Q: What does HSE06 give for cubic Ni4InSn7 (P-43m, No. 215)?
A: The cell volume per atom is 20 Å³/atom.

Q: What does r2SCAN give for tetragonal BaRh2GeAs (I4mm, No. 107) (+3% biaxial strain in the (001) plane, other dimensions held)?
A: The softest optical mode frequency at q = 0 (negative if unstable) is 66.26 cm-1.

Task: estimate the PET-OMAD-S (machine-learned potential) result for rhombohedral Y4Te3 (R-3m, No. 166).
Answer: enthalpy of formation -1.2 eV atom⁻¹

Task: estimate the HSE06 result for rhombohedral Ba3PtAu2As3 (R32, No. 155) (remark: without LO-TO splitting).
Answer: highest Γ-point phonon frequency 203 cm-1

Task: estimate the PBEsol result for orthorhombic Cd5S3SeTe (Imm2, No. 44).
Answer: bulk elastic modulus 55 GPa

Task: estimate the PBEsol result for cubic Rb2LiYCl6 (Fm-3m, No. 225).
Answer: computed lowest direct band-gap energy E_dir 4.861 eV

Q: What does r2SCAN give for rhombohedral BeZn4SSe4 (R3m, No. 160) (remark: without LO-TO splitting)?
A: The highest Γ-point phonon frequency is 527 cm-1.

Task: estimate the LC-ωPBE result for K2Pb2S3 (C2/m).
Answer: elastic Debye temperature θD 155.3 K

Task: estimate the r2SCAN result for fergusonite lanthanum orthoniobate (C2/c, No. 15) (+2% biaxial strain in the (010) plane, other dimensions held).
Answer: ΔE vs. the undeformed cell 10.14 meV/atom and direction-averaged in-plane stress σip (positive for tension) 5.487 GPa

Task: estimate the PBEsol result for In2Al3As3Sb2 (R3m).
Answer: softest optical mode frequency at q = 0 (negative if unstable) 26.86 cm-1

Q: What does OFR2 give for trigonal Ti2SSeTe2 (P3m1, No. 156) (-3.6% biaxial strain in the (0001) plane)?
A: The near-Fermi-level density of states (DOS, window half-width ≈ 0.2 eV) is 0.452 states/eV per atom.

Task: estimate the rVV10 result for triclinic antimony(III) bromide (SbBr3) (P-1, No. 2) (at 4 GPa).
Answer: a-axis length 6.403 angstrom, lattice parameter b 6.697 angstrom, unit cell dimension c 6.703 angstrom, crystallographic density Dx 5.136 g/cm3, average distance from each atom to its closest neighbor 2.818 angstrom and distance from bromine to the closest atom in its first coordination shell 2.815 angstrom
Experimentally, SbBr3 (phase not stated) at ambient pressure has a density of 4.35 g/cm³ (298 K).